Task: estimate the SevenNet-l3i5 (machine-learned potential) result for orthorhombic Cd5MgTe6 in C222, #21 (sheared by +1.5% between the [010] and [001] axes).
Answer: wavenumber of the lowest-lying optical phonon at the Brillouin zone centre (negative if imaginary) 28.28 cm⁻¹